{"compound": "HfSn4SSe9", "system": "P substituting for Se (site 2 of 9) in a sheet, 1 in 18", "method": "r²SCAN", "calculated width of the largest electronic gap close to E_F [eV]": 0.323, "calculated energy gap between occupied and unoccupied states [eV]": 0.000}